Calculated properties

nickel at the Σ5 (310)[001] symmetric tilt grain boundary in fcc copper, replacing Cu at the most compressed boundary site, coverage of one solute atom per 0.81 nm² by r²SCAN (remark: this method missed its lab check) → E$_{seg}$ relative to a substitutional site in bulk Cu (negative if bound) 0.15 eV